Ni$_{8}$CoFe in P4/m
functional: PBEsol+SOC
remark: doubtful: it includes the strain energy of another functional's geometry
mixing enthalpy with respect to I4/m CoNi$_{4}$ and I4/m FeNi$_{4}$: -1.933 meV per atom